Computed values

1. fluorinated monoclinic HfO2(-111), with 18.3 F per nm², reaction Hf(OCH3)3* + F* + CH3OH(g) → Hf(OCH3)4* + HF(g) at a top Hf atom (originally bonded to 6 F; already out on the surface, 6.3 Å from its lattice site), in a rebuilt form of the surface, 1.31 nm² cell: ωB97M-V//r2SCAN+rVV10 (remark: not checked against measurements; includes a rearrangement of the surface; the surface has many rebuilt forms, and lower ones may exist; the surface is metastable, as it has a lower form) ligand-uptake reaction energy 0.18 eV